First-principles data

| compound | space group | case | method | surface energy [J/m²] | experimental value |
|---|---|---|---|---|---|
| anatase-type zirconium(IV) oxide | I4$_{1}$/amd, #141 | (001) slab, film thickness 10.8 Å | SevenNet-0+D3(BJ) (machine-learned potential) | 1.32 | ZrO2 (phase not stated): mean surface energy = 0.6 J/m² |